According to r2SCAN + T-matrix and Boltzmann transport, a Se substitutional on O in bixbyite In2O3 (1E20 defects/cm3 of charge +4, Se shifted off its lattice site (interstitial-like, adjacent vacancy), phonon scattering by carriers not included) (remark: this method missed its lab check on dopants that give free carriers; the defect's scattering is probably a little low) has an average rate of phonon scattering by defects at 0.5 THz from bond-stiffness changes alone of 0.38 ns⁻¹, an average rate of phonon scattering by defects at 1 THz from bond-stiffness changes alone of 7.8 ns⁻¹, an average rate of phonon scattering by defects at 1.5 THz from bond-stiffness changes alone of 73 ns⁻¹, an average rate of phonon scattering by defects at 2 THz from bond-stiffness changes alone of 200 ns⁻¹, an average rate of phonon scattering by defects at 3 THz from bond-stiffness changes alone of 190 ns⁻¹ and an average rate of phonon scattering by defects at 4 THz from bond-stiffness changes alone of 170 ns⁻¹. At the ωB97M-V/SMD//B3LYP-D4 level, the first intermediate in the aqueous cleavage of the Hf-O bond of Hf(OH)3-OTi(OH)3 (a cluster model of doped or mixed HfO2) by HCl (3 further explicit waters, etchant at 1 mol/L, its parts already together, a path on which the metal first binds the new group; at this point: with the bond whole and a new group other than water on the metal) shows a WBI(Hf–O_leaving) of 0.45. At the r2SCAN ΔSCF on r2SCAN+rVV10 geometries level, a C atom (in C8H20N2OTa; bonded to N and 3 C) of the adsorbed product of the step O-Ta(NtBu)(NEt2)2* + H2O → O-Ta(NtBu)(NEt2)(OH)* + HNEt2 (earlier: Ta(NtBu)(NEt2)3 binds at O-H and loses NEt2 as HNEt2) on La2O3(0001) (hexagonal, hydroxylated, 10.0 OH/nm²) (adsorption density 0.83 nm⁻²) (remark: not checked against measurements; one of several forms of this termination; the surface is metastable, as it has a lower form; the product may have lower forms; a little less sure, as it converged slowly) shows a core-level C 1s binding-energy shift (relative to C bonded to N and 3 C in gaseous Ta(NtBu)(NEt2)3) of -1.32 eV and a final-state (screening) part of the C 1s shift (relative to C bonded to N and 3 C in gaseous Ta(NtBu)(NEt2)3) of -0.74 eV. At the r2SCAN + transition-state theory with a kT/h prefactor level, an unsaturated bond on a Si atom bonded to three other Si atoms, close to the interface of HfSiO4 on Si(001) (0.6 Å into the Si from interface 1, the upper (001) face of Si against HfSiO4, total charge 0, reaction: Si-H + H′2 → Si-H′ + HH′) (remark: one path at one site in one model; the same calculation in HSE06 missed its lab check) shows a log10 of the ZPE-corrected forward rate constant in s⁻¹ at 125 °C of -8.0, a log10 of the ZPE-corrected forward rate constant in s⁻¹ at 400 °C of 0.8, a log10(k_rev/s⁻¹) with zero-point energy correction at 125 °C of -8.0 and a log10(k_rev/s⁻¹) with zero-point energy correction at 400 °C of 0.8. According to RPBE//rev-vdW-DF2, atomic Ir adsorbed on Ir(111) precovered with 3.9 N per nm² (1.03 nm² cell) (remark: the same calculation in rev-vdW-DF2 missed its lab check on clean surfaces) has a formation energy with solid elemental Ir as reference of 1.95 eV and a shift in adsorption energy vs. the clean surface (positive if weaker) of 0.23 eV. At the r2SCAN+rVV10 level, a CuInP2S6-type monolayer of CuAlP2Se6 (in a form with the mobile ion in the middle plane, moved towards the other metal, on the polar form's lattice) (remark: not checked against measurements) shows an energy relative to the polar phase of 59.07 meV per 10-atom cell. According to HSE06 hybrid DFT, an In substitutional complexed with a Se substitutional in diamond cubic Si [Fd-3m] (charge 0, spin 1/2, about C3v symmetry, nucleus: Si with 4 Si at 2.36 Å, 3.71 Å from the atom with the most spin, mean of 6 alike) (remark: probably depends on the cell's size; the isotropic part lacks core polarization) has a ²⁹Si HFC Axx (principal value of smallest magnitude) of -15.7 MHz, a ²⁹Si A-tensor principal component of second-largest magnitude of -16.7 MHz and a ²⁹Si HF tensor principal value Aii (largest in magnitude) of -18.8 MHz. At the r2SCAN meta-GGA level, an O atom (bonded to 2 In and 1 Ga; 3.67 Å from the defect) at an O vacancy (charge +2; the missing O was bonded to 2 In and 2 Ga; nearest metals In at 2.1 Å, Ga at 2.2 Å, In at 2.2 Å, Ga at 2.5 Å and Ga at 3.7 Å) in amorphous ternary oxide containing indium and gallium in a mole ratio of 2 to 1 (remark: such values missed their lab check; a learned potential made the glass) shows a C_Q (e²qQ/h) of ¹⁷O of 5.03 MHz and a quadrupolar asymmetry parameter ηQ of 0.47. At the TASK level, B_i close to the Si(001)–Si4O5N2 boundary (0.5 Å into the amorphous Si4O5N2 from interface 2, bonded to 1 O + 2 Si at charge +1, bonded to 1 N + 1 O + 1 Si at charge -1) (remark: one site in one model; shallow levels aren't counted; includes a wider rearrangement of the stack; its depth differs with its charge) shows a stable defect charge at EF − EV = 0, with EV that of Si of 1 e and a most stable charge state for a Fermi level at the Si conduction-band edge of -1 e. According to HSE06-D3(BJ)//r2SCAN+rVV10, the reaction O-H* + O-Ga(NMe2)2* → (O)2Ga(NMe2)* + HNMe2 (later ligand exchange; following O-H* + Ga(NMe2)3 → O-Ga(NMe2)2* + HNMe2; the grafted Ga is bonded to one O and one OH of the surface) on hydroxylated β-Ga2O3(010), with 5.8 terminal OH and 5.8 bridging OH per nm² (1.37 nm² cell) (remark: not checked against measurements) has a reaction energy to separated products at the most favourable site found of 0.74 eV. At the DD-PBE0 on HSE06 geometries level, a Li substitutional on Mg complexed with a Sc substitutional on Mg in rock salt MgO (charge +1, spin 1/2, about Cs symmetry, nucleus: Li with 6 O at 1.95 to 2.32 Å, part of the defect, 2.32 Å from the atom with the most spin) (remark: HSE06, which gave the structure, may spread the hole too far) shows a ⁷Li Fermi contact coupling A_iso of -5.55 MHz, a lithium-7 axial hyperfine parameter (A∥ − a_iso)/2 of 2.23 MHz, an e²qQ/h for ⁷Li of -0.07 MHz and an atomic spin population (Voronoi partitioning) of 0.001 electrons. According to r2SCAN meta-GGA, InGaZnO4:Ti (R3m) at a doping concentration of 4.9×10²⁰ cm⁻³ (4% of In replaced) (Ga and Zn on separate crystal planes, periodically arranged neutral dopants, cell fixed to the undoped r2SCAN one, spin-orbit interaction omitted) (remark: not checked against measurements) has a mean energy of the second-lowest Ti d level in the conduction band above the valence band edge of 4.96 eV, an onset of the second-lowest Ti d-derived conduction-band level above the VBM of 4.63 eV, a top of the second-lowest Ti d-derived conduction-band level, measured from the valence band maximum of 5.22 eV, a filling of the second-lowest titanium d level in the conduction band of 0.0 % and a Ti weight of the second-lowest Ti d level in the CB of 37 %.